Formula; Symmetry; Theory; Result
gadolinium molybdenum oxide Gd₂Mo₂O₇; I4₁/a; r2SCAN+U; C16 -0.2 GPa
calcium gallium germanide Ca₃Ga₂Ge₂; Immm; DFT-r2SCAN; "C44 27.7 GPa; C55 41.7 GPa; C66 39.5 GPa"
CeMo₂SbO₉; C2/c; r2SCAN+U; "C44 28.1 GPa; C55 21.3 GPa; C66 21.6 GPa; C15 -4.2 GPa; C25 0.1 GPa; C35 -2.5 GPa"
Cu-Au-Al compound Cu₄Au₄Al₃; I4/mmm; DFT-r2SCAN; "C11 159 GPa; C12 147 GPa; C13 128 GPa; C33 243 GPa; C44 67.5 GPa; C66 63.8 GPa"
InV2O6; P-1; r2SCAN+U; "C24 -12.8 GPa; C25 5.8 GPa; C26 12.9 GPa; C34 -18.8 GPa; C35 -17.3 GPa; C36 33.8 GPa"
C14H18BrNOS; P21; r2SCAN+rVV10; "C11 26.1 GPa; C12 5.1 GPa; C13 9.1 GPa; C22 19.8 GPa; C23 7.7 GPa; C33 13.4 GPa"
M-SbOF; -; r2SCAN+rVV10; "C11 45.5 GPa; C12 11.1 GPa; C13 20.6 GPa; C22 42.1 GPa; C23 29.0 GPa; C33 75.8 GPa"
LiFeSi₂O₆; C2/c; r2SCAN+U; "C44 78.5 GPa; C55 71.5 GPa; C66 69.7 GPa; C15 26.3 GPa; C25 9.2 GPa; C35 -7.3 GPa"
Y₄GaPTe₂; P2/m; r2SCAN+rVV10; "C11 124 GPa; C12 37.2 GPa; C13 44.8 GPa; C22 117 GPa; C23 50.8 GPa; C33 112 GPa"
calcium silver silicide CaAgSi; Imm2; DFT-r2SCAN; "C11 153 GPa; C12 30.2 GPa; C13 43.8 GPa; C22 107 GPa; C23 41.6 GPa; C33 137 GPa"
Sr₂PN₃; Cmce; DFT-r2SCAN; "C44 41.7 GPa; C55 83.3 GPa; C66 44.0 GPa"
Hf-Zn-Ga-Al compound HfZnGaAl; Pmmm; DFT-r2SCAN; "C11 229 GPa; C12 66.3 GPa; C13 60.0 GPa; C22 226 GPa; C23 63.5 GPa; C33 224 GPa"